According to r2SCAN, Ca₂Mg₃CdNiS₇ [R-3m] has an E(lowest collinear) − E(spin spiral) of 0.0 meV per magnetic atom, an angular deviation δθ from collinearity for the nearest twisted spin pair in the magnetic spiral of 0.00 deg and a magnitude of the spin-spiral wave vector q of 0 ° per nm.
According to r2SCAN, Gd2ZrO5 [Cmcm] has an E(lowest collinear) − E(spin spiral) of 0.0 meV per magnetic atom, an angular deviation δθ from collinearity for the nearest twisted spin pair in the magnetic spiral of 0.00 deg and a magnitude of the spin-spiral wave vector q of 0 ° per nm.
According to r²SCAN+U, Mn₂SiO₆ [P4₂/mnm] has an E(lowest collinear) − E(spin spiral) of 0.0 meV per magnetic atom, a portion of the energy cost of twisting the magnetic order offset by frustrated couplings of 30 %, an angular deviation δθ from collinearity for the nearest twisted spin pair in the magnetic spiral of 0.00 deg and a magnitude of the spin-spiral wave vector q of 0 ° per nm.
According to r²SCAN+U, LiCuMgCrO4 [Cm] has an E(lowest collinear) − E(spin spiral) of 0.0 meV per magnetic atom, a magnitude of the spin-spiral wave vector q of 0 ° per nm and an angular deviation δθ from collinearity for the nearest twisted spin pair in the magnetic spiral of 0.00 deg.
At the r²SCAN+U level, Cu₃SiO₄ [I-42m] shows an E(lowest collinear) − E(spin spiral) of 0.2 meV per magnetic atom.
At the r²SCAN+U level, Na₂Fe₂F₇ [Imma] shows an E(lowest collinear) − E(spin spiral) of 0.0 meV per magnetic atom, a portion of the energy cost of twisting the magnetic order offset by frustrated couplings of 50 %, an angular deviation δθ from collinearity for the nearest twisted spin pair in the magnetic spiral of 0.00 deg and a magnitude of the spin-spiral wave vector q of 0 ° per nm.
According to r²SCAN+U, Cs₄BiCu₆SbF₂₂ [Cm] has an E(lowest collinear) − E(spin spiral) of 1.5 meV per magnetic atom and an angular deviation δθ from collinearity for the nearest twisted spin pair in the magnetic spiral of 76 deg.
According to r2SCAN, MnPtGe [Pnma] has an E(lowest collinear) − E(spin spiral) of 0.0 meV per magnetic atom, a magnitude of the spin-spiral wave vector q of 0 ° per nm and an angular deviation δθ from collinearity for the nearest twisted spin pair in the magnetic spiral of 0.00 deg.
At the r²SCAN+U level, AgVP₂O₇ [P2₁/c] shows an E(lowest collinear) − E(spin spiral) of 0.0 meV per magnetic atom, a portion of the energy cost of twisting the magnetic order offset by frustrated couplings of 0.00 %, an angular deviation δθ from collinearity for the nearest twisted spin pair in the magnetic spiral of 0.00 deg and a magnitude of the spin-spiral wave vector q of 0 ° per nm.
According to r²SCAN+U+rVV10, Li₇MgMn₆S₇Br₇ [P3] has an E(lowest collinear) − E(spin spiral) of 2.8 meV per magnetic atom, a magnitude of the spin-spiral wave vector q of 353 ° per nm, a spin-spiral wavelength λ of 10 Å and an angular deviation δθ from collinearity for the nearest twisted spin pair in the magnetic spiral of 89 deg.
According to r²SCAN+U, CaMg₃VO₅ [R3m] has an E(lowest collinear) − E(spin spiral) of 8.1 meV per magnetic atom, a magnitude of the spin-spiral wave vector q of 391 ° per nm, a spin-spiral wavelength λ of 9 Å and an angular deviation δθ from collinearity for the nearest twisted spin pair in the magnetic spiral of 60 deg.
According to r²SCAN+U, Mg₄NiMn₃O₈ [C2/m] has an E(lowest collinear) − E(spin spiral) of 0.0 meV per magnetic atom, an angular deviation δθ from collinearity for the nearest twisted spin pair in the magnetic spiral of 0.00 deg and a magnitude of the spin-spiral wave vector q of 0 ° per nm.
At the r2SCAN level, MnCo₂B₂ [Cmmm] shows an E(lowest collinear) − E(spin spiral) of 0.0 meV per magnetic atom, a magnitude of the spin-spiral wave vector q of 0 ° per nm, an angular deviation δθ from collinearity for the nearest twisted spin pair in the magnetic spiral of 0.00 deg and a portion of the energy cost of twisting the magnetic order offset by frustrated couplings of 15 %.
At the r²SCAN+U level, LaCu₂O₄ [C2/c] shows an E(lowest collinear) − E(spin spiral) of 0.0 meV per magnetic atom, a portion of the energy cost of twisting the magnetic order offset by frustrated couplings of 25 %, an angular deviation δθ from collinearity for the nearest twisted spin pair in the magnetic spiral of 0.00 deg and a magnitude of the spin-spiral wave vector q of 0 ° per nm.
At the r2SCAN level, La₂MnAlSi₂ [P-3m1] shows an E(lowest collinear) − E(spin spiral) of 0.0 meV per magnetic atom, a magnitude of the spin-spiral wave vector q of 0 ° per nm and an angular deviation δθ from collinearity for the nearest twisted spin pair in the magnetic spiral of 0.00 deg.
According to r²SCAN+U, Mg₇VO₈ [Pmmm] has an E(lowest collinear) − E(spin spiral) of 0.0 meV per magnetic atom, an angular deviation δθ from collinearity for the nearest twisted spin pair in the magnetic spiral of 0.00 deg and a magnitude of the spin-spiral wave vector q of 0 ° per nm.
At the r2SCAN level, KCaLaGd2Y2O5Cl6 [Cm] shows an E(lowest collinear) − E(spin spiral) of 1.5 meV per magnetic atom, a magnitude of the spin-spiral wave vector q of 324 ° per nm, a spin-spiral wavelength λ of 11 Å and an angular deviation δθ from collinearity for the nearest twisted spin pair in the magnetic spiral of 63 deg.
According to r²SCAN+U, MgV3O8 [P21/c] has an E(lowest collinear) − E(spin spiral) of 0.0 meV per magnetic atom, an angular deviation δθ from collinearity for the nearest twisted spin pair in the magnetic spiral of 0.00 deg and a magnitude of the spin-spiral wave vector q of 0 ° per nm.
According to r²SCAN+U, Sc₂Ti₃IrO₁₂ [P312] has an E(lowest collinear) − E(spin spiral) of 5.0 meV per magnetic atom, a magnitude of the spin-spiral wave vector q of 508 ° per nm, a spin-spiral wavelength λ of 7 Å and an angular deviation δθ from collinearity for the nearest twisted spin pair in the magnetic spiral of 60 deg.
According to r2SCAN, MnPdGa [P63/mmc] has an E(lowest collinear) − E(spin spiral) of 0.0 meV per magnetic atom, a magnitude of the spin-spiral wave vector q of 0 ° per nm, an angular deviation δθ from collinearity for the nearest twisted spin pair in the magnetic spiral of 0.00 deg and a portion of the energy cost of twisting the magnetic order offset by frustrated couplings of 40 %.
At the r²SCAN+U level, FeP2TeO8 [P-1] shows an E(lowest collinear) − E(spin spiral) of 0.0 meV per magnetic atom, an angular deviation δθ from collinearity for the nearest twisted spin pair in the magnetic spiral of 0.00 deg and a magnitude of the spin-spiral wave vector q of 0 ° per nm.
According to r2SCAN, MnFeAl2 [I4/mmm] has an E(lowest collinear) − E(spin spiral) of 0.0 meV per magnetic atom, a magnitude of the spin-spiral wave vector q of 0 ° per nm and an angular deviation δθ from collinearity for the nearest twisted spin pair in the magnetic spiral of 0.00 deg.
According to r2SCAN, Pt2MnAl [I4/mmm] has an E(lowest collinear) − E(spin spiral) of 0.0 meV per magnetic atom, a magnitude of the spin-spiral wave vector q of 0 ° per nm, an angular deviation δθ from collinearity for the nearest twisted spin pair in the magnetic spiral of 0.00 deg and a portion of the energy cost of twisting the magnetic order offset by frustrated couplings of 75 %.
At the r²SCAN+U level, MnIn₂GaO₆ [P-6m2] shows an E(lowest collinear) − E(spin spiral) of 6.6 meV per magnetic atom, a magnitude of the spin-spiral wave vector q of 714 ° per nm, a spin-spiral wavelength λ of 5 Å and an angular deviation δθ from collinearity for the nearest twisted spin pair in the magnetic spiral of 60 deg.